Simulation summary

- La6Al3Ga2Ge (space group C2): SCAN (remark: doubtful: it includes the strain energy of another functional's geometry) ΔH_mix relative to La2AlGa (Amm2) and La2AlGe (Amm2) -2.620 meV/atom